| formula | space group | case | measured | functional | remark | result |
|---|---|---|---|---|---|---|
| SnSiO3 | Pm-3m | - | - | r2SCAN meta-GGA | - | hole mass (harmonic mean over directions) 0.411 m_e; shear modulus (Hill average) 131.5 GPa; Young's modulus (Hill average) 331.1 GPa; elastic constant C11 313.0 GPa; elastic constant C12 187.2 GPa |
| RuTiO3 | #161 | under biaxial strain of -3% in the (0001) plane, other dimensions fixed | - | DFT (PBE) | - | calculated smallest direct gap 0.375 eV |
| HfSnSi2O8 | I-4m2 | -3.6% biaxial strain in the (001) plane, other dimensions held | - | MACE-MPA-0 (machine-learned potential) | - | energy relative to the unstrained cell 44.56 meV/atom; mean in-plane stress, positive in tension -20.24 GPa |
| AlCoMnZr | #216 | - | - | SevenNet-0 (machine-learned potential) | - | formation energy -0.4 eV per atom |
| vacancy-ordered double perovskite rubidium hexachloroplatinate | - | - | - | GW (G0W0@PBE) | - | calculated smallest direct gap 4.149 eV |
| Al3P2As | Imm2 | - | - | DFT (PBEsol) | - | longitudinal speed of sound in a polycrystal 7.019 km/s; transverse speed of sound in a polycrystal 3.918 km/s; elastic Debye temperature 469.1 K |
| InB2N2P | Amm2 | - | - | PBE0 | - | calculated smallest direct gap 2.164 eV |
| NbHfGe4 | #22 | (001)-plane biaxial strain: +3% | - | DFT (PBE) | - | calculated band gap 0.0 eV |
| MoTi2N3 | #71 | at 8 GPa | - | r2SCAN meta-GGA | - | density of states within about 0.2 eV of the Fermi level 0.411 states/eV per atom |
| Na2Sb4O11 | #167 | (10-10)-plane biaxial strain: +1% | - | DFT (PBEsol) | - | volume 12 Å³ per atom |
| ordered In0.5Ga0.5AlO3 | #8 | (001)-plane biaxial strain: +1% | - | DFT (PBE) | - | volume 11 Å³ per atom |
| lead zirconate | #99 | (001)-plane biaxial strain: -1.5% | unstrained PbZrO3 (Pbam): density = 8.3 g/cm³ | DFT (PBE) | - | lattice constant a 4.102 Å; lattice constant c 4.422 Å; density 7.731 g/cm³; mean distance to the nearest neighbour 2.135 Å; shortest distance from O to its first shell of neighbours 1.967 Å; longest distance from O to its first shell of neighbours 2.090 Å |
| ordered Sn0.25Si0.25Ge0.5 | #25 | at 3 GPa | - | PET-MAD-S 1.6 (machine-learned potential) | - | volume 24 Å³ per atom |
| GeAl2 | P-3m1 | - | - | DFT (PBE) | doubtful | mean Fermi velocity 13.46 10⁵ m/s |
| P | Cmce | at 2 GPa | - | PBE+D3(BJ) | - | lowest optical phonon at the zone centre (negative if imaginary) 63.45 cm⁻¹ |
| Cu2GaAlO4 | C2/m | - | - | r2SCAN meta-GGA | - | electron effective mass 0.55 electron masses |
| SiPdGe | #157 | - | - | PET-OMAD-S (machine-learned potential) | - | lowest optical phonon at the zone centre (negative if imaginary) 67.36 cm⁻¹ |
| SnPbS2 | #99 | - | - | rev-vdW-DF2 | - | formation energy -0.5 eV per atom |
| MoNb | #166 | - | - | AM05 | doubtful: it includes the strain energy of another functional's geometry | energy relative to the P2/m structure 351.0 meV/atom |
| Ge2BiSbTe5 | #8 | - | - | DFT (PBEsol) | - | lattice constant a 13.44 Å; lattice constant b 6.041 Å; lattice constant c 9.470 Å; density 6.748 g/cm³; mean distance to the nearest neighbour 2.852 Å; β of the conventional cell 134.5 ° |
| Al2B3Sb5 | #160 | - | - | PET-OMat-S (machine-learned potential) | - | lowest optical phonon at the zone centre (negative if imaginary) 36.49 cm⁻¹ |
| Nb4W3 | #160 | - | - | PET-OMat-S (machine-learned potential) | without LO-TO splitting | highest zone-center phonon 213 cm⁻¹ |
| GaBNP | P3m1 | - | - | r2SCAN+rVV10 | - | lattice constant a 2.574 Å; lattice constant c 9.190 Å; density 3.952 g/cm³; mean distance to the nearest neighbour 2.030 Å |
| rhombohedral vanadium sesquioxide | - | +1.2% strain applied along the [0001] axis | - | DFT (PBEsol) | - | mean transverse strain -0.458 % |
| ordered Ge0.125Si0.875 | #146 | - | - | DFT (PBEsol) | - | volume 18 Å³ per atom |
| Heusler TiNi2Ga | Fm-3m | on the lattice of TiNi2Al | - | DFT (PBEsol) | - | magnetic moment 0.0 μB per atom |
| ordered InP0.75Sb0.25 | #38 | - | - | DFT-LDA | - | volume 27 Å³ per atom |
| CaSrAsI | #25 | - | - | HSE03 | - | calculated band gap 1.1 eV |
| Cu2NbBiO6 | R-3 | - | - | DFT (PBEsol) | doubtful: it includes the strain energy of another functional's geometry | formation energy -1.4 eV per atom |
| ordered Ge0.5Si0.5O2 | #4 | applied [001]–[010] shear of +1.5% | - | HSE06@PBE | - | calculated band gap 5.9 eV |
| Al2GaIn4P7 | #160 | -1% strain applied along the [0001] axis | - | DFT (PBEsol) | - | volume 23 Å³ per atom |
| cubic cobalt(II,III) oxide | - | - | ordered moment = 3.26 μB (spinel, for Co, 4.2 K, Co2+ on tetrahedral A sites) | DFT-LDA | - | largest spin moment on one atom 1.997 μB |